Computed values

Task: estimate the r2SCAN+rVV10 result for a shorted MIM capacitor with a wurtzite Al0.67Sc0.33N(0001) dielectric and Mo(110) electrodes (8 cation planes thick, ordered alloy with zigzag chains of the rarer cation, bcc Mo strained to fit the film, abrupt single-domain model, with 1/3 N removed and 1/3 O added for each outermost cation at its top interface, polarized away from the top interface, planes counted from the interface that the polarization points away from) (remark: not checked against measurements).
Answer: out-of-plane polar offset Δz(cation–anion) at cation plane 8 0.55 Å